DFT results

Crystal	Space group	lab value	Method	Result
ScMgB	P-3m1	-	r²SCAN	mass per unit volume 2.66 g/cm³; cohesive energy Ec 4.42 eV per atom; density of states at the Fermi level 0.66 per eV per atom
cubic RbClO₃ (rubidium chlorate)	I4̄3m, cubic	RbClO3 (R3m): density 3.19 g/cm³ (298 K)	GGA-PBE	mass per unit volume 2.73 g/cm³; formation energy with respect to competing phases 55 meV per atom; cohesive energy Ec 3.05 eV per atom
tetragonal SrCd₂Ge₂ (strontium cadmium germanide)	I4/mmm, tetragonal	density 6.28 g/cm³ (ThCr2Si2 type, X-ray density, X-ray diffraction)	r²SCAN	mass per unit volume 6.35 g/cm³; cohesive energy Ec 2.70 eV per atom; density of states at the Fermi level 0.40 per eV per atom
triclinic BaGeB₂O₆	P1, triclinic	-	GGA-PBE	mass per unit volume 4.63 g/cm³; cohesive energy Ec 6.02 eV per atom
orthorhombic ordered Mg₀.₅Cd₀.₅Te	Pmc2₁, orthorhombic	-	r²SCAN+rVV10	mass per unit volume 4.78 g/cm³; formation energy with respect to competing phases 4 meV per atom; cohesive energy Ec 2.81 eV per atom
PtSn2S6	P-31m	-	r²SCAN+rVV10	mass per unit volume 5.21 g/cm³; cohesive energy Ec 4.03 eV per atom
orthorhombic PbIn₂S₄ (lead indium sulfide)	Pnma, orthorhombic	PbIn2S4 (monoclinic): density 5.5 g/cm³	r²SCAN+rVV10	mass per unit volume 6.04 g/cm³; formation energy with respect to competing phases -7 meV per atom; cohesive energy Ec 3.73 eV per atom
rhombohedral BaZr(BO₃)₂ (barium zirconium borate)	R3̄c, rhombohedral	-	r²SCAN	mass per unit volume 4.37 g/cm³; formation energy with respect to competing phases -30 meV per atom; cohesive energy Ec 6.89 eV per atom
rhombohedral TiOF₂ (titanium oxyfluoride)	R3̄, rhombohedral	TiOF2 (cubic, Pm-3m): density 3.09 g/cm³ (X-ray diffraction)	r²SCAN	mass per unit volume 2.41 g/cm³; cohesive energy Ec 5.83 eV per atom
orthorhombic LiBeCl₃ (lithium beryllium chloride)	Cmc2₁, orthorhombic	-	GGA-PBE	mass per unit volume 1.84 g/cm³; formation energy with respect to competing phases 28 meV per atom; cohesive energy Ec 3.53 eV per atom
Ga(OH)3	Cc	Ga(OH)3 (Im-3): density 3.84 g/cm³	r²SCAN+U+rVV10	mass per unit volume 4.05 g/cm³
monoclinic Mo₁₈O₄₉ (molybdenum oxide)	P2/m, monoclinic	-	r²SCAN+U	mass per unit volume 4.72 g/cm³; formation energy with respect to competing phases 31 meV per atom; density of states at the Fermi level 0.09 per eV per atom
PbReO4Cl	Pmn21	-	r²SCAN+rVV10	mass per unit volume 7.04 g/cm³; formation energy with respect to competing phases -13 meV per atom; cohesive energy Ec 5.11 eV per atom
rhombohedral Li₈PtO₆ (lithium platinum oxide)	R3̄, rhombohedral	-	r²SCAN	mass per unit volume 4.59 g/cm³; formation energy with respect to competing phases -9 meV per atom; cohesive energy Ec 4.15 eV per atom
L21 Ni₂ZnGe	-	-	GGA-PBE	mass per unit volume 8.62 g/cm³; formation energy with respect to competing phases 53 meV per atom; cohesive energy Ec 3.81 eV per atom; density of states at the Fermi level 0.52 per eV per atom
tetragonal LaRh₂P₂ (lanthanum rhodium phosphide)	I4/mmm, tetragonal	-	GGA-PBE	mass per unit volume 7.59 g/cm³; cohesive energy Ec 5.62 eV per atom; density of states at the Fermi level 0.93 per eV per atom
Ta3Al2	P4/mbm	-	r²SCAN	mass per unit volume 11.83 g/cm³; cohesive energy Ec 6.49 eV per atom; density of states at the Fermi level 0.276 per eV per atom
tetragonal Rb₂LiAgCl₆ (rubidium lithium silver chloride)	I4/mmm, tetragonal	-	r²SCAN+rVV10	mass per unit volume 3.24 g/cm³; formation energy with respect to competing phases 49 meV per atom; cohesive energy Ec 2.98 eV per atom
rhombohedral intermetallic MoBe₃	R3̄m, rhombohedral	-	r²SCAN	mass per unit volume 5.31 g/cm³; formation energy with respect to competing phases 11 meV per atom; cohesive energy Ec 4.51 eV per atom; density of states at the Fermi level 0.19 per eV per atom
tetragonal KNi₂S₂ (potassium nickel sulfide)	I4/mmm, tetragonal	-	r²SCAN+rVV10	mass per unit volume 4.15 g/cm³; formation energy with respect to competing phases 32 meV per atom; cohesive energy Ec 4.13 eV per atom; density of states at the Fermi level 0.58 per eV per atom
triclinic Ca₃Ru₂Tc₂O₁₂ (calcium ruthenium technetium oxide)	P1, triclinic	-	r²SCAN	mass per unit volume 5.31 g/cm³; formation energy with respect to competing phases 42 meV per atom; cohesive energy Ec 5.49 eV per atom
LiH6AsO6	P21	-	r²SCAN+rVV10	mass per unit volume 3.10 g/cm³; formation energy with respect to competing phases -7 meV per atom; cohesive energy Ec 3.88 eV per atom
monoclinic Li₄NiWO₆ (lithium nickel tungsten oxide)	C2, monoclinic	-	GGA-PBE	mass per unit volume 5.61 g/cm³; formation energy with respect to competing phases 55 meV per atom; cohesive energy Ec 5.13 eV per atom
orthorhombic Ra₄CuO₅ (radium copper oxide)	Immm, orthorhombic	-	r²SCAN+rVV10	mass per unit volume 8.64 g/cm³; formation energy with respect to competing phases 3 meV per atom; cohesive energy Ec 4.80 eV per atom
tetragonal Li₃Fe₅S₈ (lithium iron sulfide)	I4̄, tetragonal	-	r²SCAN+rVV10	mass per unit volume 3.02 g/cm³; cohesive energy Ec 4.20 eV per atom
monoclinic Rb₈Fe₂O₇ (rubidium iron oxide)	P2₁/c, monoclinic	-	r²SCAN	mass per unit volume 4.13 g/cm³; formation energy with respect to competing phases -2 meV per atom; cohesive energy Ec 3.57 eV per atom
monoclinic KAgBr₃ (potassium silver bromide)	C2/m, monoclinic	-	r²SCAN+rVV10	mass per unit volume 4.35 g/cm³; formation energy with respect to competing phases 9 meV per atom; cohesive energy Ec 2.71 eV per atom; density of states at the Fermi level 0.20 per eV per atom
orthorhombic CsTlSnTe₃ (cesium thallium tin telluride)	Cmcm, orthorhombic	-	GGA-PBE	mass per unit volume 5.11 g/cm³; formation energy with respect to competing phases 36 meV per atom; cohesive energy Ec 2.65 eV per atom; density of states at the Fermi level 0.24 per eV per atom
orthorhombic NaFeBr₄ (sodium iron bromide)	P2₁2₁2₁, orthorhombic	-	r²SCAN+rVV10	mass per unit volume 3.70 g/cm³; formation energy with respect to competing phases -2 meV per atom; cohesive energy Ec 3.05 eV per atom
La3Pt4	I-43d	-	GGA-PBE	mass per unit volume 11.52 g/cm³; formation energy with respect to competing phases 56 meV per atom; cohesive energy Ec 6.05 eV per atom; density of states at the Fermi level 0.51 per eV per atom
monoclinic Tl₂NbVBr₆ (thallium niobium vanadium bromide)	P2₁/m, monoclinic	-	r²SCAN+U+rVV10	mass per unit volume 5.91 g/cm³; formation energy with respect to competing phases 88 meV per atom
rhombohedral NaBH₄ (sodium borohydride)	R3, rhombohedral	NaBH4 (Fm-3m): density 1.1 g/cm³	r²SCAN	mass per unit volume 1.00 g/cm³; formation energy with respect to competing phases 22 meV per atom; cohesive energy Ec 3.13 eV per atom